When a nitrogen interstitial in tetragonal WSi2 (I4/mmm) (N2 partial pressure of 1 bar, provided no compound precipitates) is calculated with RPBE on rescaled r2SCAN geometries (remark: not checked against measurements), the log10 of the solubility in N atoms per host atom (100 °C) is -48.6, the log10 of the solubility in N atoms per host atom (400 °C) is -29.0 and the log10 of the solubility in N atoms per host atom (800 °C) is -19.8.